DFT results

Task: estimate the DFT (LDA) result for a thin (110)-oriented layer of TiV₅ (approx. thickness: 14 Å, orientation: {211} (parent cubic basis)).
Answer: electron work function 3.6 eV